Crystal	System	Method	Remark	Energy difference between the polarities (polarized up minus down) [J/m²]
metal-ferroelectric-metal stack of (111)-oriented Pca2_1 Hf0.5Zr0.5O2 and Pt(111) electrodes at zero bias	6 cation planes thick, ordered alloy, fcc Pt strained to fit the film, abrupt single-domain model, polarization counted from cubic fluorite, with Si in place of all the outermost cations at its top interface	RPBE on r²SCAN+rVV10 geometries	not checked against measurements; an electrode reconstructed; an energy is sensitive to the k-mesh	0.77
orthorhombic (Pca2_1) Hf0.5Zr0.5O2(001) ferroelectric capacitor with Ti-terminated TiN(111) electrodes at zero bias	8 cation planes thick, ordered alloy, rock-salt TiN strained to fit the film, abrupt single-domain model, polarization counted from cubic fluorite, with Al in place of the metal of the electrode's first plane at its top interface	RPBE on r²SCAN+rVV10 geometries	not checked against measurements	0.18